- ordered Sn0.5Ge0.5O2 [No. 60]: the study of doping limits (r2SCAN, against HSE06's band edges) p-type doping limit above the valence-band top 1.13 eV, n-type doping limit below the conduction-band bottom -1.95 eV
- CsDySeS [No. 160]: the study of doping limits (r2SCAN+rVV10, against HSE06's band edges) p-type doping limit above the valence-band top -0.37 eV, n-type doping limit below the conduction-band bottom -0.86 eV, higher doping limit -0.37 eV
- Zn2Ga2S5 [No. 1]: the study of doping limits (r2SCAN, against HSE06's band edges) p-type doping limit above the valence-band top 1.22 eV, n-type doping limit below the conduction-band bottom 1.07 eV, lower doping limit 1.07 eV
- BaSrCdTe3 [No. 62]: the study of doping limits (r2SCAN+rVV10, against HSE06's band edges) p-type doping limit above the valence-band top -0.23 eV, n-type doping limit below the conduction-band bottom 0.58 eV
- Ba2LuInTe5 [No. 36]: the study of doping limits (r2SCAN+rVV10, against HSE06's band edges) p-type doping limit above the valence-band top -0.32 eV, n-type doping limit below the conduction-band bottom -0.04 eV
- CdZnSn2O6 [No. 2]: the study of doping limits (r2SCAN, against HSE06's band edges) p-type doping limit above the valence-band top 1.72 eV, n-type doping limit below the conduction-band bottom -1.17 eV
- ilmenite-type CaPbO3: the study of doping limits (r2SCAN, against HSE06's band edges) p-type doping limit above the valence-band top 1.80 eV, n-type doping limit below the conduction-band bottom -0.31 eV
- LuIn3O6 [No. 206]: the study of doping limits (r2SCAN, against HSE06's band edges) p-type doping limit above the valence-band top 0.93 eV, n-type doping limit below the conduction-band bottom -1.30 eV
- NaLi4CuSb2 [No. 9]: the study of doping limits (r2SCAN, against HSE06's band edges) p-type doping limit above the valence-band top -0.93 eV, n-type doping limit below the conduction-band bottom 0.84 eV
- Bi2S3 [No. 166]: the study of doping limits (r2SCAN+rVV10, against HSE06's band edges) p-type doping limit above the valence-band top 0.39 eV, n-type doping limit below the conduction-band bottom -0.25 eV
- K3NaSn2O6 [C2/m]: the study of doping limits (r2SCAN, against HSE06's band edges) p-type doping limit above the valence-band top 1.18 eV, n-type doping limit below the conduction-band bottom 0.37 eV
- Rb3Ta3W13S32 [P-6]: the study of doping limits (r2SCAN+rVV10, against HSE06's band edges) p-type doping limit above the valence-band top 0.77 eV, n-type doping limit below the conduction-band bottom 0.81 eV, lower doping limit 0.77 eV
- ThCr2Si2-type BaZn2P2: the study of doping limits (r2SCAN, against HSE06's band edges) p-type doping limit above the valence-band top -0.43 eV, n-type doping limit below the conduction-band bottom -0.47 eV
- AgMg2InS4 [No. 31]: the study of doping limits (r2SCAN, against HSE06's band edges) p-type doping limit above the valence-band top 1.00 eV, n-type doping limit below the conduction-band bottom 0.60 eV, lower doping limit 0.60 eV
- Bi3Al5O12 [No. 230]: the study of doping limits (r2SCAN, against HSE06's band edges) p-type doping limit above the valence-band top 0.46 eV, n-type doping limit below the conduction-band bottom 1.85 eV
- Cs2In2SiSe6 [I4/mcm]: the study of doping limits (r2SCAN, against HSE06's band edges) p-type doping limit above the valence-band top 0.86 eV, n-type doping limit below the conduction-band bottom 0.93 eV, higher doping limit 0.93 eV
- MgTe [No. 136]: the study of doping limits (r2SCAN, against HSE06's band edges) p-type doping limit above the valence-band top 0.31 eV, n-type doping limit below the conduction-band bottom 0.00 eV
- Y4PoTe5 [Fdd2]: the study of doping limits (r2SCAN+rVV10, against HSE06's band edges) p-type doping limit above the valence-band top 0.28 eV, n-type doping limit below the conduction-band bottom -0.89 eV
- NdYZn2As2O2 [R3m]: the study of doping limits (r2SCAN, against HSE06's band edges) p-type doping limit above the valence-band top -0.72 eV
- YCuS2 [Pnma]: the study of doping limits (r2SCAN+rVV10, against HSE06's band edges) p-type doping limit above the valence-band top 0.58 eV, n-type doping limit below the conduction-band bottom 1.21 eV
- SnSi5 [No. 12]: the study of doping limits (r2SCAN+rVV10, against HSE06's band edges) p-type doping limit above the valence-band top -0.60 eV, n-type doping limit below the conduction-band bottom -0.75 eV
- MgZnPtO4 [No. 74]: the study of doping limits (r2SCAN, against HSE06's band edges) p-type doping limit above the valence-band top 0.48 eV, n-type doping limit below the conduction-band bottom 0.68 eV, lower doping limit 0.48 eV
- AgZn2GaS4 [No. 121]: the study of doping limits (r2SCAN, against HSE06's band edges) p-type doping limit above the valence-band top 0.62 eV, n-type doping limit below the conduction-band bottom 0.82 eV, lower doping limit 0.62 eV
- Cu3Zn2TaO6 [C2/m]: the study of doping limits (r2SCAN, against HSE06's band edges) p-type doping limit above the valence-band top 0.10 eV, n-type doping limit below the conduction-band bottom 1.72 eV
- WB2S4 [No. 156]: the study of doping limits (r2SCAN+rVV10, against HSE06's band edges) p-type doping limit above the valence-band top -1.41 eV, n-type doping limit below the conduction-band bottom -0.21 eV, higher doping limit -0.21 eV
- inverse spinel MgIn2O4 [No. 74]: the study of doping limits (r2SCAN, against HSE06's band edges) p-type doping limit above the valence-band top 2.04 eV, n-type doping limit below the conduction-band bottom -0.70 eV
- RbTbS2 [No. 166]: the study of doping limits (r2SCAN, against HSE06's band edges) p-type doping limit above the valence-band top -0.05 eV, n-type doping limit below the conduction-band bottom -0.79 eV
- TeO3 [No. 62]: the study of doping limits (r2SCAN, against HSE06's band edges) p-type doping limit above the valence-band top 1.17 eV, n-type doping limit below the conduction-band bottom -2.02 eV
- ordered ReSe1.5S0.5 [No. 2]: the study of doping limits (r2SCAN+rVV10, against HSE06's band edges) p-type doping limit above the valence-band top -0.09 eV, n-type doping limit below the conduction-band bottom -0.60 eV
- LiLa2CuO2Se2 [P-4m2]: the study of doping limits (r2SCAN, against HSE06's band edges) p-type doping limit above the valence-band top -0.63 eV, n-type doping limit below the conduction-band bottom 1.94 eV
- ordered Sn0.1Ge0.9 [No. 82]: the study of doping limits (r2SCAN+rVV10, against HSE06's band edges) p-type doping limit above the valence-band top -1.56 eV, n-type doping limit below the conduction-band bottom -0.45 eV
- K3CaMg5Al3P8 [P1]: the study of doping limits (r2SCAN, against HSE06's band edges) p-type doping limit above the valence-band top 0.72 eV, n-type doping limit below the conduction-band bottom 0.78 eV, lower doping limit 0.72 eV